In2GaAlSb2As2 in Pmm2, 2 + 2 superlattice / r2SCAN meta-GGA / average bond length from As to its 4 closest atoms: 2.592 angstrom
FeNiSeTe in No. 156, SL with (m, n) = (3, 3) / GGA-PBE / cell volume per atom: 17.3 Å³/atom
CsRbCu2S4 in No. 38, SL with (m, n) = (3, 3) / GGA-PBEsol / me*: 1.31 m0
Th2P2SeS in No. 11, SL with (m, n) = (2, 2) / GGA-PBEsol / cell volume per atom: 21.6 Å³/atom
BiInSeTe2, sheet, two layers, parallel, Te over Se / PBEsol+D3 / theoretical Eg^dir: 0.533 eV
BaSrPt2As2 in No. 164, SL with (m, n) = (1, 1) / r2SCAN meta-GGA / mean density of states in a window of roughly ±0.4 eV centred on EF: 0.508 states/eV per atom
NbWSe4 in P-6m2 / GFN1-xTB (tight binding) / cell volume per atom: 18.3 Å³/atom
Hf3Zr3AlSn in No. 146, SL with (m, n) = (1, 1) / GGA-PBEsol / formation enthalpy: -0.27 eV/atom
zinc-blende SiGe in No. 216 / GGA-PBE / cell volume per atom: 21.9 Å³/atom
In2B2N2SbAs in R3m, 1 + 1 superlattice / PET-OMat-S (machine-learned potential) / cell volume per atom: 16.5 Å³/atom
cubic perovskite CsHgF3 in Pm-3m / GGA-PBE / formation enthalpy: -1.99 eV/atom
InGaS2, sheet, bilayer, one layer rotated by 180°, S directly above In / DFT-LDA (remark: doubtful) / electron affinity (EA): 5.12 eV
CrFeCN in P3m1, 1 + 1 superlattice / DFT-LDA / mean density of states in a window of roughly ±0.4 eV centred on EF: 0.821 states/eV per atom / spin polarization near the Fermi level: -10.59 % / maximum local spin moment: 1.188 μB
HfSSe in No. 12 / r²SCAN+D3(BJ) / theoretical E_gap: 0.90 eV
SnSSe, sheet, bilayer, one layer rotated by 180°, Se directly above Sn / PBE+D3(BJ) (remark: doubtful) / electron affinity (EA): 5.66 eV
AlPS2Se2 in No. 81 / PET-MAD-S 1.6+D3(BJ) (machine-learned potential) / polycrystalline shear modulus in the Voigt-Reuss-Hill approximation: 10.05 GPa / E_VRH: 25.51 GPa / second-order elastic constant C11: 64.32 GPa / second-order elastic constant C12: 1.84 GPa / second-order elastic constant C13: 11.02 GPa / second-order elastic constant C33: 16.41 GPa